Formula	Case	Functional	Remark	Result
a-In–Ga–Zn–O with cation ratio In:Ga:Zn = 2:3:1	O atom (neighbours Ga at 1.92 Å (which has 4 O), Ga at 1.99 Å (5 O), In at 2.29 Å (5 O), In at 2.49 Å (5 O); 2.53 Å from the defect) at an O vacancy (charge +2; the missing O was bonded to 2 In and 2 Ga; nearest metals Ga at 2.1 Å, In at 2.3 Å, Ga at 2.4 Å, In at 2.7 Å and Ga at 3.3 Å), 1 eV broadening, energy scale calibrated to ZnO's measured peak	LAK with a full core hole on r2SCAN geometries	such values missed their lab check; a learned potential made the glass	rising-edge energy at 0.25 Mb in the O K-edge absorption spectrum 532.27 eV; O K-edge XAS centroid (528–548 eV) 538.25 eV; location of the 1st of 2 maxima in the O K-edge absorption cross-section 533.8 eV; hν at the 2nd of 2 O K-edge absorption maxima 540.0 eV
amorphous InGaO_x (In/Ga = 2/1)	O atom (neighbours Ga at 1.84 Å (which has 4 O), In at 2.19 Å (5 O), In at 2.44 Å (5 O), In at 2.44 Å (6 O); 2.33 Å from the defect) at an O vacancy (charge 0; the missing O was bonded to 2 In and 2 Ga; nearest metals Ga at 1.6 Å, In at 2.1 Å, Ga at 2.2 Å, In at 2.4 Å and Ga at 3.4 Å), 1 eV broadening, energy scale calibrated to ZnO's measured peak	r2SCAN with a full core hole	such values missed their lab check; a learned potential made the glass; the structure isn't a minimum in HSE06	rising-edge energy at 0.25 Mb in the O K-edge absorption spectrum 531.12 eV; O K-edge XAS centroid (528–548 eV) 538.30 eV; location of the 1st of 3 maxima in the O K-edge absorption cross-section 532.6 eV; hν at the 2nd of 3 O K-edge absorption maxima 537.6 eV; O K-edge photoabsorption peak location (no. 3 of 3) 545.4 eV
low-density amorphous InGaZnO4 (5.24 g/cm³)	O atom (of a hydroxyl; neighbours Zn at 1.91 Å (which has 3 O), Zn at 1.95 Å (4 O); H at 0.968 Å; 0.97 Å from the defect) at interstitial H (charge +1; as a hydroxyl; nearest metals Zn at 2.5 Å, Zn at 2.6 Å, Ga at 3.3 Å, Zn at 3.4 Å and In at 3.4 Å), 1 eV broadening, energy scale calibrated to ZnO's measured peak	LAK with a full core hole on r2SCAN geometries	such values missed their lab check; a learned potential made the glass; includes a lasting rearrangement of the glass	rising-edge energy at 0.25 Mb in the O K-edge absorption spectrum 533.08 eV; O K-edge XAS centroid (528–548 eV) 539.13 eV; location of the 1st of 2 maxima in the O K-edge absorption cross-section 536.2 eV; hν at the 2nd of 2 O K-edge absorption maxima 540.8 eV
amorphous In-Ga-Zn oxide (In:Ga:Zn = 4:2:3)	O atom (of those within 4 Å) whose 1s level changes most at an O vacancy (charge 0)	LAK with a full core hole on r2SCAN geometries	such values missed their lab check; a learned potential made the glass; some sites may ionize in a larger cell; some sites include a lasting rearrangement of the glass	arithmetic mean of the oxygen K-edge onsets of 23 sites (defined at 0.25 Mb, 1 eV spectral broadening, energy axis calibrated with the measured ZnO peak) 531.41 eV; min E_onset of the O K edge (23 sites, σ_abs = 0.25 Mb, broadening 1 eV, aligned to exp. ZnO peak) 530.66 eV; max E_onset of the O K edge (23 sites, σ_abs = 0.25 Mb, broadening 1 eV, aligned to exp. ZnO peak) 532.40 eV; 1σ dispersion in the onset position of the oxygen K absorption edge over 23 sites 0.46 eV; ⟨E_onset⟩ of the O K edge (mean of 3 sites coordinated to 2 In + 1 Ga + 1 Zn, σ_abs = 0.25 Mb, broadening 1 eV, aligned to exp. ZnO peak) 531.75 eV; mean E_onset at the O K edge (4 sites bonded to 3 In + 1 Zn, threshold 0.25 Mb, broadening 1 eV, calibrated to expt. ZnO peak) 531.22 eV
a-In–Ga–Zn–O with cation ratio In:Ga:Zn = 3:1:1	O atom (neighbours Ga at 1.82 Å (which has 4 O), Zn at 1.97 Å (4 O), In at 2.11 Å (5 O)), defect-free, quenched sample 7, 1 eV broadening, energy scale calibrated to ZnO's measured peak	LAK with a full core hole on r2SCAN geometries	such values missed their lab check; a learned potential made the glass	rising-edge energy at 0.25 Mb in the O K-edge absorption spectrum 531.94 eV; O K-edge XAS centroid (528–548 eV) 538.33 eV; location of the 1st of 3 maxima in the O K-edge absorption cross-section 534.3 eV; hν at the 2nd of 3 O K-edge absorption maxima 536.0 eV; O K-edge photoabsorption peak location (no. 3 of 3) 541.4 eV
amorphous In-Ga oxide (In:Ga = 1:5)	O atom (neighbours Ga at 1.80 Å (which has 4 O), Ga at 1.82 Å (3 O); 2.64 Å from the defect) at an O vacancy (charge 0; the missing O was bonded to 1 In and 2 Ga; nearest metals Ga at 1.3 Å, Ga at 1.8 Å, In at 2.4 Å, Ga at 3.3 Å and Ga at 3.6 Å), 1 eV broadening, energy scale calibrated to ZnO's measured peak	r2SCAN with a full core hole	such values missed their lab check; a learned potential made the glass	rising-edge energy at 0.25 Mb in the O K-edge absorption spectrum 531.46 eV; O K-edge XAS centroid (528–548 eV) 538.93 eV; location of the 1st of 5 maxima in the O K-edge absorption cross-section 533.0 eV; hν at the 2nd of 5 O K-edge absorption maxima 535.4 eV; O K-edge photoabsorption peak location (no. 3 of 5) 538.4 eV; O K-edge XANES peak energy (peak 4 of 5) 540.4 eV
a-In–Ga–Zn–O with cation ratio In:Ga:Zn = 2:1:3	O atom (neighbours Zn at 1.95 Å (which has 4 O), Zn at 2.02 Å (4 O), In at 2.14 Å (5 O), In at 2.35 Å (5 O)), defect-free, quenched sample 2, 1 eV broadening, energy scale calibrated to ZnO's measured peak	r2SCAN with half a core hole	such values missed their lab check; a learned potential made the glass	rising-edge energy at 0.25 Mb in the O K-edge absorption spectrum 531.91 eV; O K-edge XAS centroid (528–548 eV) 538.33 eV; location of the 1st of 3 maxima in the O K-edge absorption cross-section 534.2 eV; hν at the 2nd of 3 O K-edge absorption maxima 535.5 eV; O K-edge photoabsorption peak location (no. 3 of 3) 540.4 eV
a-In–Ga–Zn–O with cation ratio In:Ga:Zn = 1:2:1	O atom (neighbours Ga at 1.83 Å (which has 4 O), Zn at 1.90 Å (4 O), In at 2.13 Å (5 O)), defect-free, quenched sample 6, 1 eV broadening, energy scale calibrated to ZnO's measured peak	r2SCAN with a full core hole	such values missed their lab check; a learned potential made the glass	rising-edge energy at 0.25 Mb in the O K-edge absorption spectrum 531.95 eV; O K-edge XAS centroid (528–548 eV) 538.66 eV; position of the only O K-edge absorption peak 537.3 eV